compound, system, method, remark, hafnium-177 hyperfine interaction tensor eigenvalue closest to zero [MHz], ¹⁷⁷Hf HFC principal value Aii (second largest in magnitude) [MHz], ¹⁷⁷Hf principal hyperfine coupling constant (largest in magnitude) [MHz]
monoclinic HfO2, "N at the O position paired with C at the O position (NO–CO), charge +2, spin 1/2, on the O site with 3 Hf at a mean 2.08 Å and the O site with 3 Hf at a mean 2.08 Å, about C1 symmetry, nucleus: Hf with 5 O at 2.05 to 2.15 Å, 1 N at 2.25 Å and 1 C at 2.27 Å, 2.27 Å from the atom with the most spin", hybrid DFT (HSE06), "hardly checked against measurements for such a metal; the orbital term is left out, and may be large; the isotropic part lacks core polarization", 13.2, -28.7, -37.5